* B2 ruthenium aluminide [Pm-3m]: DFT-LDA near-Fermi-level density of states (DOS, window half-width ≈ 0.2 eV) 0.757 states/eV per atom, ⟨vF⟩ 5.806 10⁵ m/s
* tetragonal FeV5 [P4/mmm]: HSE12s near-Fermi-level density of states (DOS, window half-width ≈ 0.2 eV) 0.813 states/eV per atom
* tetragonal Ni5TiSb [P4/mmm], same cell size and shape as TiPd5Sb: WC near-Fermi-level density of states (DOS, window half-width ≈ 0.2 eV) 0.621 states/eV per atom
* L12 Rh3V: DFT-LDA near-Fermi-level density of states (DOS, window half-width ≈ 0.2 eV) 0.580 states/eV per atom, ⟨vF⟩ 4.990 10⁵ m/s